Simulation summary

elementary step SiH4* → SiH3* + H* on O-covered Mo(110) with 10.7 preadsorbed O atoms per nm², simulation cell of 1.12 nm² in the surface plane
functional: r2SCAN+rVV10//rev-vdW-DF2
remark: the same calculation in rev-vdW-DF2 missed its lab check on clean surfaces' barriers; the layer rearranges into a lower form than its reference; the layer rearranges into a higher form than its reference, and a lower one may exist; an adsorbed state may be short-lived; the layer has a lower arrangement that the search missed
reverse activation barrier from the separately adsorbed products: 1.72 eV